Simulation summary

gas-phase dissociation InMe(iBu)⁺ → InMe⁺ + iBu by ωB97M-V//ωB97X-D3(BJ) (remark: not checked against measurements) → fragmentation energy at 0 K 2.84 eV
diamond cubic elemental silicon, N$_\text{i}$-Ge$_\text{Si}$, charge 0, spin 1/2, about Cs symmetry, nucleus: Si with 1 N at 1.73 Å and 3 Si at 2.29 to 2.66 Å, with the most spin by HSE06 (remark: the isotropic part lacks core polarization) → ²⁹Si HFC A$_{xx}$ (principal value of smallest magnitude) -120 MHz, ²⁹Si hyperfine parameter A$_{2}$ (principal values ordered by magnitude) -121 MHz, ²⁹Si principal hyperfine coupling constant of largest magnitude -269 MHz